Computed values

Task: estimate the r2SCAN result for NbW4Si10 (I4/mmm).
Answer: total DOS at the Fermi energy calculated with SOC 0.15 per eV per atom and cohesive energy with SOC 5.87 eV per atom

Q: What does r2SCAN+rVV10 shifted to the HSE06 gap give for C7H6ClNO4S (No. 2)?
A: The refractive index at 43° from [001] at a wavelength of 589 nm is 1.57, the refractive index at 589 nm in a direction 34° from the b axis is 1.94 and the n(589 nm) at 40° from the a axis is 2.04.

Q: What does r2SCAN give for MgNi2As2 (No. 12)?
A: The occupation n_3d per Ni atom is 8.9, the centroid of the occupied Ni 3d PDOS (EF = 0) is -2.33 eV, the occupation n_4s per As atom is 1.7, the centroid of the occupied As 4s PDOS (EF = 0) is -12.12 eV, the occupation n_4p per As atom is 3.9 and the centroid of the occupied As 4p PDOS (EF = 0) is -4.73 eV.

Task: estimate the r2SCAN result for Mg2Ir3Zn (No. 194).
Answer: magnetic moment per atom 0.00 μB per atom

Q: What does r2SCAN+rVV10 give for Pd2Bi5 (No. 15)?
A: The average Bader charge of Pd is -0.53 e and the average Bader charge of Bi is 0.21 e.

Task: estimate the r2SCAN result for Mn3SiC (Cmcm).
Answer: Si magnetic moment -0.15 μ_B and C magnetic moment -0.25 μ_B

Task: estimate the r2SCAN result for La4YSc (No. 65).
Answer: compression modulus 28 GPa

Task: estimate the r2SCAN result for V2GaN (No. 166).
Answer: V 3d PDOS at EF (states/eV/V atom) 1.06, Ga 4s PDOS at EF (states/eV/Ga atom) 0.045, Ga 4p PDOS at EF (states/eV/Ga atom) 0.16 and N 2p PDOS at EF (states/eV/N atom) 0.079

Task: estimate the r2SCAN with spin–orbit coupling result for C16H32N2O9 (C2).
Answer: energy separation of the spin-split valence bands 0.00 meV and CB spin splitting 0.00 meV

Task: estimate the r2SCAN result for Ba2Mg3AuSn4 (No. 115).
Answer: DOS at the Fermi level 0.32 per eV per atom

Task: estimate the r2SCAN result for SrMgCu2Zn2 (No. 164).
Answer: real permittivity ε′ at 633 nm -11 and imaginary relative permittivity (2nk) at 633 nm 14

Task: estimate the r2SCAN result for HfCrSi (No. 62).
Answer: cell volume per atom 15.8 Å3/atom

Task: estimate the r2SCAN result for Y2Cu2Ga (No. 65) (remark: metallic, and in good metals electrons carry most of the heat).
Answer: K/μ 2.74, longitudinal elastic wave velocity (vl) 4.31 km/s, transverse wave speed cT 2.14 km/s, average sound velocity 2.40 km/s, Debye temp. 264 K and κph,min 0.65 W m⁻¹ K⁻¹

Task: estimate the r2SCAN result for Hf5Bi (Cmmm).
Answer: cell volume per atom 22.5 Å3/atom

Q: What does r2SCAN give for SrTi2F11 (P-1)?
A: The shear modulus is 20.5 GPa, the Young's modulus is 50.2 GPa, the negative ratio of transverse to axial strain is 0.22, the calculated density is 3.21 g/cm3, the bulk modulus −V(∂P/∂V) is 26.8 GPa and the elastic anisotropy (universal index) is 0.85.

Task: estimate the r2SCAN result for Re6IrPd (No. 187).
Answer: ρ × λ (worst axis) 12.5 ×10⁻¹⁶ Ω m²

Task: estimate the r2SCAN result for Cu3BSe4 (I-42m).
Answer: ρ × λ (worst axis) 20.8 ×10⁻¹⁶ Ω m²

Task: estimate the r2SCAN result for Rh2Ga5 (C2/c).
Answer: elastic stiffness C46 13.5 GPa

Task: estimate the r2SCAN+rVV10 result for CsCdNpTe3 (No. 63).
Answer: VBM offset between the two spin channels 0.92 eV and onset of opposite-spin states above the bottom of the conduction band 0.32 eV

Task: estimate the r2SCAN shifted to the HSE06 gap with spin–orbit coupling result for C12H22O4Pb (No. 2).
Answer: n(589 nm) at 34° from the a axis 1.66, refractive index at 589 nm in a direction 37° from the b axis 1.67 and refractive index at 43° from [001] at a wavelength of 589 nm 1.70

Task: estimate the r2SCAN result for the Mössbauer signal from 119Sn nuclei in Zr10NiSnSb4 (No. 97).
Answer: δ(Sn) relative to CaSnO3 or SnO2 1.64 mm/s, Mössbauer quadrupole splitting of tin -0.82 mm/s, electric field gradient (EFG) Vzz at tin nuclei 9.86 ×10²¹ V/m² and tin electric field gradient (EFG) asymmetry parameter 0.00

Task: estimate the r2SCAN+U result for Ba2MgFe2B2P4O18 (P-1).
Answer: average Bader charge of Ba 1.69 e, average Bader charge of Mg 1.77 e, average Bader charge of Fe 1.54 e, average Bader charge of B 2.45 e, average Bader charge of P 3.88 e and average Bader charge of O -1.59 e

Q: What does r2SCAN+rVV10 give for KTlB2Cl8 (No. 148)?
A: The average Bader charge of K is 0.89 e, the average Bader charge of Tl is 0.81 e, the average Bader charge of B is 2.05 e and the average Bader charge of Cl is -0.72 e.

Task: estimate the r2SCAN+rVV10 result for La6CoI10 (No. 2).
Answer: cell volume per atom 41.0 Å3/atom

Q: What does r2SCAN give for ordered BeSe0.5S0.5 (No. 115)?
A: The occupation n_4p per Se atom is 4.3, the occupied Se 4p band centre relative to the VBM is -2.56 eV, the occupation n_3p per S atom is 4.5 and the occupied S 3p band centre relative to the VBM is -3.17 eV.

Task: estimate the r2SCAN result for Ca3AuO (No. 221).
Answer: wavelength of the dip in R(λ) 520 nm and minimum reflectance of the dip 8 %

Q: What does r2SCAN give for Nb6MoIr (No. 38)?
A: The unscreened plasma energy of the conduction electrons is 5.66 eV, the lowest principal unscreened plasma frequency is 5.18 eV, the energy of the lowest plasmon mode is 13.28 eV, the −ε′/ε″ (633 nm) is 0.32, the solar absorptivity of the opaque material is 31 % and the visible light transmittance of a 10 nm film is 15 %.

Task: estimate the r2SCAN result for Ca3ScIn12 (No. 123).
Answer: ε2^inter(3 eV) 7.4 and ε2^inter(5 eV) 5.1

Q: What does HSE06 give for CuSbS (No. 31)?
A: The theoretical energy band gap is 0.00 eV.

Q: What does r2SCAN give for LuRu3B2 (No. 191)?
A: The spectral extent of optical hyperbolicity is 0.16 eV and the mean imaginary dielectric constant ε₂ due to interband transitions at wavelengths of 800 to 2500 nm is 42.

Task: estimate the r2SCAN+rVV10 result for Cs2Na12Te7 (No. 174).
Answer: Bader volume averaged over Cs sites 41.4 Å^3, Bader volume averaged over Na sites 11.0 Å^3 and Bader volume averaged over Te sites 64.8 Å^3

Task: estimate the r2SCAN result for Tl3Mg2CdF9 (No. 164).
Answer: cell volume per atom 14.6 Å3/atom